DFT results

La₂PTe in Pmmn
functional: HSE03
B0: 65 GPa

clinopyroxene CaZnGe2O6 in C2/c, Ga substituting for Ge, 1 in 8
functional: DFT-r2SCAN
cell parameter a: 10.17 angstrom
b-axis lattice constant: 8.937 angstrom
c-axis lattice parameter: 5.432 angstrom
mean dopant-site bond length (CN = 4): 1.842 angstrom
ΔV/V (per-atom volumes): -0.216 %

intermetallic Co₅Ni(101̄0) surface in P6̄2m, 7.4 Å slab
functional: r2SCAN+rVV10
electron work function: 4.48 eV

titanium zirconium tantalum selenide (TiZrTaSe₆) in R3
functional: DFT (LDA)
DOS near EF (about ±0.2 eV): 0.435 states/eV per atom

intermetallic La₂AgAuGa₄ in Amm2
functional: DFT-r2SCAN
DOS near EF (about ±0.4 eV): 0.360 states/eV per atom
polycrystalline shear modulus in the Voigt-Reuss-Hill approximation: 41.76 GPa
Hill Young's modulus EH: 106.4 GPa
mixing energy relative to LaAuGa₂ and LaAgGa₂ in the Cmcm structure: 3.217 meV atom⁻¹
ν (Hill average): 0.274
longitudinal sound velocity vl (polycrystalline): 3.984 km s⁻¹

intermetallic Nb₂Sn₃(001) surface in Cmce, 14.2 Å slab
functional: DFT-r2SCAN
calculated E_gap: 0.00 eV

vanadium molybdenum selenide (V₂MoSe₆) in C2/m, two-dimensional (2D) nanosheet, 2-layer
functional: HSE06+D3(BJ)
electron work function: 5.27 eV

In₂SnGeGa₂Te₆ in Amm2
functional: PET-OMAD-S (machine-learned potential)
highest zone-center phonon frequency of the computed cell: 131.8 cm⁻¹
mixing energy relative to InGeGaTe₃ and InSnGaTe₃ in the I4mm structure: 2.440 meV atom⁻¹

CaMgCu in P21/c, Li substituting for Mg, 1 in 8
functional: DFT-PBEsol
DOS near EF (about ±0.4 eV): 0.556 states/eV per atom

intermetallic Ru₂RhCo₂Al₅ in P1, Pt substituting for Co (PtCo) (14-fold site), 1-in-6 replacement
functional: DFT-r2SCAN
DOS near EF (about ±0.4 eV): 0.330 states/eV per atom

uranium bismuth telluride (UBiTe) in P4/nmm, neutral H in an interstitial position (Hᵢ), 24-site supercell
functional: HSEsol
net spin magnetisation per cell: 21.77 μB
highest spin moment of any atom: 2.706 μB

Cd₂Zn₂Se₃Te in C2, Bi substituting for Te (BiTe), 1-in-4 replacement
functional: DFT-PBEsol
remark: doubtful
net spin magnetisation per cell: 0.214 μB
highest spin moment of any atom: 0.050 μB

intermetallic PtCu₄ in I4/m
functional: SOGGA
average volume per atom: 12.1 Å^3/atom

Nb₄GaTe₆Se₂ in Imm2
functional: DFT-PBEsol
DOS near EF (about ±0.4 eV): 0.515 states/eV per atom

cadmium mercury telluride (Cd₅Hg₃Te₈) in P4̄
functional: SCAN
calculated energy separation between the highest filled and lowest empty states: 0.193 eV

calcium magnesium germanide (CaMgGe) in P4/nmm, (001) face, 14.6 Å slab
functional: DFT (LDA)
EA: 2.29 eV